| Crystal | Symmetry | Functional | Remark | Result |
|---|---|---|---|---|
| HgSb2F12 | No. 148 | HSE06 | - | theoretical min. direct gap 5.29 eV; bandgap calculated with spin–orbit coupling (SOC) 5.08 eV |
| ThHfO4 | I41/a | HSE06 | - | theoretical min. direct gap 6.65 eV; bandgap calculated with spin–orbit coupling (SOC) 6.49 eV |
| LaAc3O6 | No. 164 | HSE06 | - | theoretical min. direct gap 5.27 eV; bandgap calculated with spin–orbit coupling (SOC) 4.97 eV; density ρ 8.57 g/cm³; energy above the convex hull of competing phases 9 meV/atom |
| HgZn3O4 | No. 5 | r2SCAN+rVV10 | - | theoretical min. direct gap 1.09 eV |
| Nd2Zn2SbAsO2 | No. 10 | HSE06 | 4f levels left out | theoretical min. direct gap 1.17 eV |
| ThTe2 (thorium ditelluride) | No. 164 | HSE06 | - | theoretical min. direct gap 2.29 eV; bandgap calculated with spin–orbit coupling (SOC) 1.81 eV |
| AgInSi2O6 | No. 15 | HSE06 | - | theoretical min. direct gap 3.82 eV; density ρ 5.17 g/cm³; energy above the convex hull of competing phases 28 meV/atom |
| HgMnTeO6 | No. 33 | HSE06 | - | theoretical min. direct gap 2.87 eV |